Simulation summary

monoclinic ordered Mg₀.₂Zn₀.₈Se₀.₈Te₀.₂ (Cm, no. 8) by PET-OMAD-S (machine-learned potential) → shear modulus (VRH average) 22.53 GPa, VRH Young's modulus 59.49 GPa, VRH Poisson's ratio 0.320, longitudinal wave velocity of the polycrystalline aggregate 4.127 km s⁻¹, vt (polycrystal) 2.121 km s⁻¹, Debye temperature derived from elastic moduli 244.6 K
tetragonal GaAlZnSe₄ (I-4, no. 82) by PET-OMAD-S (machine-learned potential) → shear modulus (VRH average) 25.98 GPa, VRH Young's modulus 64.33 GPa, C11 60.46 GPa, C12 27.04 GPa, C13 31.67 GPa, C33 68.14 GPa
Hf2WSi6 (C222) by SevenNet-0 (machine-learned potential) → shear modulus (VRH average) 55.62 GPa, VRH Young's modulus 150.5 GPa, VRH Poisson's ratio 0.353, longitudinal wave velocity of the polycrystalline aggregate 5.323 km s⁻¹, vt (polycrystal) 2.537 km s⁻¹, Debye temperature derived from elastic moduli 343.4 K
cubic SrBaSi (F-43m, no. 216) by PET-MAD-S 1.6+D3(BJ) (machine-learned potential) → shear modulus (VRH average) 14.27 GPa, VRH Young's modulus 36.77 GPa, C11 62.27 GPa, C12 12.32 GPa, C44 9.63 GPa, VRH Poisson's ratio 0.288
tetragonal ScGaAg₂S₄ (I-4, no. 82) by PET-OMAD-S (machine-learned potential) → shear modulus (VRH average) 13.71 GPa, VRH Young's modulus 38.46 GPa, C11 76.12 GPa, C12 60.43 GPa, C13 59.65 GPa, C33 83.61 GPa
Be2Hg5Te7 (R3m) by PET-OMat-S (machine-learned potential) → shear modulus (VRH average) 15.02 GPa, VRH Young's modulus 39.58 GPa, C11 54.10 GPa, C12 24.60 GPa, C13 24.25 GPa, C33 74.67 GPa
rhombohedral Pt₃O₈ (R-3, no. 148) by SevenNet-l3i5 (machine-learned potential) → shear modulus (VRH average) 71.03 GPa, VRH Young's modulus 186.8 GPa, C11 262.4 GPa, C12 137.6 GPa, C13 113.3 GPa, C33 262.0 GPa
Rb3AgBr2 (I4/mmm) by MACE-MPA-0 (machine-learned potential) → shear modulus (VRH average) 5.06 GPa, VRH Young's modulus 12.98 GPa, C11 16.50 GPa, C12 10.19 GPa, C13 4.00 GPa, C33 20.04 GPa
orthorhombic CdAu₂SiS₄ (Pmn2₁, no. 31) by DFT-PBEsol → shear modulus (VRH average) 13.30 GPa, VRH Young's modulus 35.69 GPa, VRH Poisson's ratio 0.341, longitudinal wave velocity of the polycrystalline aggregate 2.932 km s⁻¹, vt (polycrystal) 1.439 km s⁻¹
tetragonal SnHf₂Sb₃ (P-4m2, no. 115) by PET-OMat-S (machine-learned potential) → shear modulus (VRH average) 44.28 GPa, VRH Young's modulus 113.0 GPa, C11 124.8 GPa, C12 86.53 GPa, C13 44.31 GPa, C33 154.6 GPa
hexagonal InTi₃N₂ (P6₃/mmc, no. 194) by SevenNet-l3i5 (machine-learned potential) → shear modulus (VRH average) 82.44 GPa, VRH Young's modulus 213.7 GPa, C11 305.2 GPa, C12 113.4 GPa, C13 101.6 GPa, C33 328.8 GPa
cubic Fe (Fm-3m, no. 225) by PET-OMAD-S (machine-learned potential) → shear modulus (VRH average) 197.7 GPa, VRH Young's modulus 486.3 GPa, C11 493.4 GPa, C12 203.8 GPa, C44 243.5 GPa, VRH Poisson's ratio 0.230 [experiment: Fe (Im-3m): shear modulus 80 GPa (average value for common material), Young's modulus 211.4 GPa (293 K, soft), Poisson's ratio 0.28 (welded)]
orthorhombic ordered Sn₀.₂₅Si₀.₇₅O₂ (Pmmm, no. 47) by rigid-ion Morse (force field) → shear modulus (VRH average) 128.5 GPa, VRH Young's modulus 335.1 GPa, VRH Poisson's ratio 0.304, longitudinal wave velocity of the polycrystalline aggregate 9.579 km s⁻¹, vt (polycrystal) 5.086 km s⁻¹, Debye temperature derived from elastic moduli 807.0 K
tetragonal GaNi₆As (P4/mmm, no. 123) by PET-OMat-S (machine-learned potential) → shear modulus (VRH average) 80.60 GPa, VRH Young's modulus 210.6 GPa, C11 261.4 GPa, C12 143.3 GPa, C13 140.0 GPa, C33 261.2 GPa
monoclinic ZrCs₂Br₅Cl (Cm, no. 8) by PET-OMAD-S (machine-learned potential) → shear modulus (VRH average) 5.57 GPa, VRH Young's modulus 14.36 GPa, highest Gamma-point phonon wavenumber of the calculated cell 291.1 cm^-1, mixing energy relative to Cs₂ZrCl₆ and Cs₂ZrBr₆ in the P-3m1 structure 1.563 meV per atom, VRH Poisson's ratio 0.289, longitudinal wave velocity of the polycrystalline aggregate 2.089 km s⁻¹
rhombohedral TlAsSe₂ (R3m, no. 160) by MACE-MPA-0 (machine-learned potential) → shear modulus (VRH average) 13.96 GPa, VRH Young's modulus 36.01 GPa, C11 54.04 GPa, C12 21.52 GPa, C13 18.98 GPa, C33 35.81 GPa
monoclinic ordered Y₂GeBr₁.₅Cl₀.₅ (Cm, no. 8) by rVV10 → shear modulus (VRH average) 16.10 GPa, VRH Young's modulus 40.99 GPa, highest Gamma-point phonon wavenumber of the calculated cell 218.3 cm^-1, mixing energy relative to Y₂GeCl₂ and Y₂GeBr₂ in the P-3m1 structure 1.642 meV per atom, VRH Poisson's ratio 0.273
trigonal Mn₆N (P-31m, no. 162) by SevenNet-l3i5 (machine-learned potential) → shear modulus (VRH average) 71.17 GPa, VRH Young's modulus 176.2 GPa, C11 206.1 GPa, C12 54.43 GPa, C13 50.00 GPa, C33 299.8 GPa
monoclinic ordered Cs₂.₅Rb₀.₅AuBr₂ (C2, no. 5) by MACE-MPA-0 (machine-learned potential) → shear modulus (VRH average) 4.66 GPa, VRH Young's modulus 11.99 GPa, highest Gamma-point phonon wavenumber of the calculated cell 82.93 cm^-1, mixing energy relative to Rb₃AuBr₂ and Cs₃AuBr₂ in the Immm structure 1.551 meV per atom, VRH Poisson's ratio 0.286, longitudinal wave velocity of the polycrystalline aggregate 1.918 km s⁻¹
monoclinic PbSi₂Ge (Cm, no. 8) by PET-OMAD-S (machine-learned potential) → shear modulus (VRH average) 26.00 GPa, VRH Young's modulus 67.67 GPa, highest Gamma-point phonon wavenumber of the calculated cell 431.2 cm^-1, mixing energy relative to PbSi₃ and PbGe₃ in the C2/m structure 6.927 meV per atom, VRH Poisson's ratio 0.301, longitudinal wave velocity of the polycrystalline aggregate 4.048 km s⁻¹
monoclinic Al₂MgBa₂As₄ (C2/m, no. 12) by PET-OMAD-S (machine-learned potential) → shear modulus (VRH average) 25.14 GPa, VRH Young's modulus 63.68 GPa, VRH Poisson's ratio 0.266, longitudinal wave velocity of the polycrystalline aggregate 4.040 km s⁻¹, vt (polycrystal) 2.280 km s⁻¹, Debye temperature derived from elastic moduli 258.6 K
ZrWSn2Se6S2 (C2/m) by PET-MAD-S 1.6 (machine-learned potential) → shear modulus (VRH average) 21.38 GPa, VRH Young's modulus 53.06 GPa, highest Gamma-point phonon wavenumber of the calculated cell 326.7 cm^-1, VRH Poisson's ratio 0.241, longitudinal wave velocity of the polycrystalline aggregate 3.332 km s⁻¹, vt (polycrystal) 1.947 km s⁻¹
LiSrAs (P-6m2) by PET-OMat-S (machine-learned potential) → shear modulus (VRH average) 24.70 GPa, VRH Young's modulus 60.39 GPa, C11 83.09 GPa, C12 21.09 GPa, C13 10.10 GPa, C33 78.69 GPa
cubic NbTiBa₂O₆ (Fm-3m, no. 225) by MACE-MPA-0 (machine-learned potential) → shear modulus (VRH average) 87.36 GPa, VRH Young's modulus 220.9 GPa, C11 267.2 GPa, C12 100.7 GPa, C44 90.20 GPa, VRH Poisson's ratio 0.264